1. cubic ordered In0.75Al0.25P (#215), Al antisite on the In site, in the growth limit that most favours this defect: r2SCAN with HSE06 band edges defect formation energy of the 0 charge state for E_F at the valence band edge 0.06 eV
2. BaPt3 (R-3m), (10-14) surface, ending in Pt over BaPt: DFT (r2SCAN) surface relaxation Δz of the outer Pt atoms (relative to the slab center, outward positive) -0.34 Å
3. orthorhombic Ag2GeTe2S (#36), S antisite on the Ge site, in the growth limit that most favours this defect: r2SCAN+rVV10 with HSE06 band edges (remark: further charges may be stable) formation energy for E_F in the middle of the band gap 1.69 eV
4. monoclinic Cu2Al2Te3Se (#5), Cr substituting for Cu: r2SCAN+rVV10 with HSE06 band edges (0/+) CTL above the VBM 0.58 eV, donor ionization energy (0/+) 1.46 eV